With DFT (r2SCAN), we obtain for the Rh-Pd-Pt-Ga compound RhPd2PtGa2 (#26) an occupation n_4d per Rh atom of 8.4, a rhodium 4d band centre (filled states only, Fermi level at zero) of -2.18 eV, an occupation n_4d per Pd atom of 9.3, a palladium 4d band centre (filled states only, Fermi level at zero) of -3.07 eV, an occupation n_5d per Pt atom of 9.0 and a platinum 5d band centre (filled states only, Fermi level at zero) of -3.48 eV.

Calculations on Ra2CdO2Cl2 (#12) with r2SCAN+rVV10 yield an occupation n_4d per Cd atom of 9.9, a band center ε_4d − E_VBM of occupied Cd states of -6.61 eV, an occupation n_2p per O atom of 5.4, a band center ε_2p − E_VBM of occupied O states of -0.72 eV, an occupation n_3p per Cl atom of 5.8 and a band center ε_3p − E_VBM of occupied Cl states of -2.30 eV.

With r2SCAN+rVV10, we obtain for Hg3SiTe2F6 (#12) an occupation n_5p per Te atom of 4.4, a band center ε_5p − E_VBM of occupied Te states of -1.72 eV, an occupation n_2p per F atom of 5.7 and a band center ε_2p − E_VBM of occupied F states of -3.20 eV.

With r2SCAN+U, we obtain for Rb2NpCl4F2 (C2/m) an occupation n_4p per Rb atom of 6.0, a band center ε_4p − E_VBM of occupied Rb states of -9.06 eV, an occupation n_6d per Np atom of 1.4, a band center ε_6d − E_VBM of occupied Np states of -3.01 eV, an occupation n_5f per Np atom of 3.7 and a band center ε_5f − E_VBM of occupied Np states of -0.78 eV.

With r2SCAN+rVV10, we obtain for RbAg2PSe2S2 (#5) an occupation n_4p per Rb atom of 6.0, a band center ε_4p − E_VBM of occupied Rb states of -11.07 eV, an occupation n_4d per Ag atom of 9.8, a band center ε_4d − E_VBM of occupied Ag states of -3.95 eV, an occupation n_3p per P atom of 2.9 and an occupation n_4p per Se atom of 4.6.

Calculations on Sr2Pd6AlSi (strontium palladium aluminum silicide) (#12) with DFT (r2SCAN) yield an occupation n_4d per Pd atom of 9.5, a palladium 4d band centre (filled states only, Fermi level at zero) of -2.97 eV, an occupation n_3p per Al atom of 2.3, an aluminum 3p band centre (filled states only, Fermi level at zero) of -2.65 eV, an occupation n_3p per Si atom of 2.9 and a silicon 3p band centre (filled states only, Fermi level at zero) of -3.53 eV.

With DFT (r2SCAN), we obtain for the Ba-Au-In compound Ba3Au2In3 (#63) an occupation n_5p per In atom of 2.7 and an indium 5p band centre (filled states only, Fermi level at zero) of -1.82 eV.

Calculations on Sr6YSc(BO3)6 (#148) with DFT (r2SCAN) yield an occupation n_2p per O atom of 5.1 and a band center ε_2p − E_VBM of occupied O states of -2.34 eV.

Calculations on BiMnPa2O8 (I-4) with DFT (r2SCAN) yield an occupation n_6d per Pa atom of 1.5, a band center ε_6d − E_VBM of occupied Pa states of -4.51 eV, an occupation n_5f per Pa atom of 1.4, a band center ε_5f − E_VBM of occupied Pa states of -3.00 eV, an occupation n_2p per O atom of 4.7 and a band center ε_2p − E_VBM of occupied O states of -3.33 eV.

Calculations on the Sc-Pd-In compound ScPd2In2 (#164) with DFT (r2SCAN) yield an occupation n_3d per Sc atom of 1.7, a scandium 3d band centre (filled states only, Fermi level at zero) of -2.41 eV, an occupation n_4d per Pd atom of 9.3, a palladium 4d band centre (filled states only, Fermi level at zero) of -3.50 eV, an occupation n_5s per In atom of 1.1 and an indium 5s band centre (filled states only, Fermi level at zero) of -5.98 eV.

Calculations on K4Ce3HfSe8 (R-3m) with r2SCAN+rVV10 yield an occupation n_3p per K atom of 6.0, a potassium 3p band centre (filled states only, Fermi level at zero) of -15.39 eV, an occupation n_5d per Ce atom of 1.8, an occupation n_4f per Ce atom of 1.3, a cerium 4f band centre (filled states only, Fermi level at zero) of -0.95 eV and an occupation n_5d per Hf atom of 2.6.

With DFT (r2SCAN), we obtain for the Gd-Pt-Al compound GdPtAl (#62) an occupation n_3p per Al atom of 2.2 and an aluminum 3p band centre (filled states only, Fermi level at zero) of -3.07 eV.

Calculations on C12H13Br2N3Pd (#2) with r2SCAN+rVV10 yield an occupation n_2p per N atom of 3.1, a band center ε_2p − E_VBM of occupied N states of -5.80 eV, an occupation n_1s per H atom of 0.7, a band center ε_1s − E_VBM of occupied H states of -5.87 eV, an occupation n_4d per Pd atom of 8.8 and a band center ε_4d − E_VBM of occupied Pd states of -1.75 eV.

With r2SCAN+rVV10, we obtain for Sr2GaTeSe5 (#36) an occupation n_4s per Ga atom of 1.1, a gallium 4s band centre (filled states only, Fermi level at zero) of -8.01 eV, an occupation n_4p per Ga atom of 1.8, an occupation n_5s per Te atom of 1.9, a tellurium 5s band centre (filled states only, Fermi level at zero) of -12.18 eV and an occupation n_5p per Te atom of 3.4.

With DFT (r2SCAN), we obtain for NiPdSe3 (nickel palladium selenide) (#11) an occupation n_3d per Ni atom of 8.8, a nickel 3d band centre (filled states only, Fermi level at zero) of -2.18 eV, an occupation n_4d per Pd atom of 9.0, a palladium 4d band centre (filled states only, Fermi level at zero) of -3.00 eV, an occupation n_4p per Se atom of 4.3 and a selenium 4p band centre (filled states only, Fermi level at zero) of -3.95 eV.

With DFT (r2SCAN), we obtain for CrFeNi2 (P4/mmm) an occupation n_3d per Cr atom of 5.1, a chromium 3d band centre (filled states only, Fermi level at zero) of -2.77 eV, an occupation n_3d per Fe atom of 6.6, an iron 3d band centre (filled states only, Fermi level at zero) of -3.73 eV, an occupation n_3d per Ni atom of 8.9 and a nickel 3d band centre (filled states only, Fermi level at zero) of -2.38 eV.

With DFT (r2SCAN), we obtain for ordered Mg0.5Zn0.5S (#156) an occupation n_3d per Zn atom of 10, a band center ε_3d − E_VBM of occupied Zn states of -5.68 eV, an occupation n_3p per S atom of 5.4 and a band center ε_3p − E_VBM of occupied S states of -1.90 eV.

With r2SCAN+rVV10, we obtain for Cs12PaO7 (cesium protactinium oxide) (#148) an occupation n_2p per O atom of 5.1 and an oxygen 2p band centre (filled states only, Fermi level at zero) of -2.50 eV.

Calculations on BaZnNiF7 (barium zinc nickel fluoride) (#14) with r2SCAN+U yield an occupation n_2p per F atom of 5.7 and a band center ε_2p − E_VBM of occupied F states of -2.68 eV.

With DFT (r2SCAN), we obtain for Y6Ni20P13 (yttrium nickel phosphide) (#174) an occupation n_4d per Y atom of 2.4, an yttrium 4d band centre (filled states only, Fermi level at zero) of -3.28 eV, an occupation n_3d per Ni atom of 8.9, a nickel 3d band centre (filled states only, Fermi level at zero) of -2.37 eV, an occupation n_3p per P atom of 3.9 and a phosphorus 3p band centre (filled states only, Fermi level at zero) of -4.99 eV.

With r2SCAN+U, we obtain for Yb2Co(SO4)2(TeO3)2 (#2) an occupation n_5s per Te atom of 1.3, a band center ε_5s − E_VBM of occupied Te states of -8.57 eV, an occupation n_5p per Te atom of 1.9, a band center ε_5p − E_VBM of occupied Te states of -4.50 eV, an occupation n_3p per S atom of 1.2 and a band center ε_3p − E_VBM of occupied S states of -7.03 eV.

Calculations on Ba2MgPd3Sb4 (barium magnesium palladium antimonide) (#115) with r2SCAN+rVV10 yield an occupation n_5p per Ba atom of 6.0, a barium 5p band centre (filled states only, Fermi level at zero) of -13.55 eV, an occupation n_4d per Pd atom of 9.4, a palladium 4d band centre (filled states only, Fermi level at zero) of -3.08 eV, an occupation n_5s per Sb atom of 1.7 and an antimony 5s band centre (filled states only, Fermi level at zero) of -9.44 eV.

With DFT (r2SCAN), we obtain for KSb3O4Cl2 (#38) an occupation n_2p per O atom of 5.0, a band center ε_2p − E_VBM of occupied O states of -3.61 eV, an occupation n_3p per Cl atom of 5.6 and a band center ε_3p − E_VBM of occupied Cl states of -1.77 eV.

With r2SCAN+rVV10, we obtain for C26H36CoN2O14 (#2) an occupation n_2p per C atom of 2.6, a band center ε_2p − E_VBM of occupied C states of -5.92 eV, an occupation n_2p per O atom of 4.8 and a band center ε_2p − E_VBM of occupied O states of -5.24 eV.

Calculations on CsRbGa2As2O7 (#44) with DFT (r2SCAN) yield an occupation n_2p per O atom of 5.0 and a band center ε_2p − E_VBM of occupied O states of -2.66 eV.

Calculations on Rb2Li2ZrS4 (C2/m) with DFT (r2SCAN) yield an occupation n_4p per Rb atom of 6.0, a band center ε_4p − E_VBM of occupied Rb states of -10.44 eV, an occupation n_4d per Zr atom of 2.5, an occupation n_3p per S atom of 5.1 and a band center ε_3p − E_VBM of occupied S states of -1.61 eV.

With DFT (r2SCAN), we obtain for MnCoAlSi (manganese cobalt aluminum silicide) (#47) an occupation n_3p per Si atom of 2.9 and a silicon 3p band centre (filled states only, Fermi level at zero) of -5.12 eV.

With DFT (r2SCAN), we obtain for Y4AgSe3 (Cmmm) an occupation n_4d per Ag atom of 9.7, a silver 4d band centre (filled states only, Fermi level at zero) of -5.58 eV, an occupation n_4d per Y atom of 2.2, an yttrium 4d band centre (filled states only, Fermi level at zero) of -2.91 eV, an occupation n_4p per Se atom of 4.6 and a selenium 4p band centre (filled states only, Fermi level at zero) of -4.86 eV.

Calculations on Y3Mg2Ir2PtZn (#38) with DFT (r2SCAN) yield an occupation n_4d per Y atom of 2.2, an yttrium 4d band centre (filled states only, Fermi level at zero) of -2.63 eV, an occupation n_5d per Ir atom of 8.3, an iridium 5d band centre (filled states only, Fermi level at zero) of -2.44 eV, an occupation n_5d per Pt atom of 9.3 and a platinum 5d band centre (filled states only, Fermi level at zero) of -3.58 eV.

Calculations on C14H15BrO (#4) with r2SCAN+rVV10 yield an occupation n_2p per C atom of 2.9, a band center ε_2p − E_VBM of occupied C states of -4.46 eV, an occupation n_1s per H atom of 0.7, a band center ε_1s − E_VBM of occupied H states of -5.00 eV, an occupation n_2p per O atom of 4.6 and a band center ε_2p − E_VBM of occupied O states of -3.07 eV.

Calculations on Fr2UF8 (francium uranium fluoride) (#139) with r2SCAN+U yield an occupation n_6d per U atom of 1.3, a band center ε_6d − E_VBM of occupied U states of -2.88 eV, an occupation n_5f per U atom of 2.2, a band center ε_5f − E_VBM of occupied U states of -1.61 eV, an occupation n_2p per F atom of 5.4 and a band center ε_2p − E_VBM of occupied F states of -1.37 eV.

With DFT (r2SCAN), we obtain for Hf3Ni2Pd2As4 (Pm) an occupation n_5d per Hf atom of 3.1, a hafnium 5d band centre (filled states only, Fermi level at zero) of -3.34 eV, an occupation n_3d per Ni atom of 8.9, a nickel 3d band centre (filled states only, Fermi level at zero) of -2.12 eV, an occupation n_4d per Pd atom of 9.2 and a palladium 4d band centre (filled states only, Fermi level at zero) of -3.84 eV.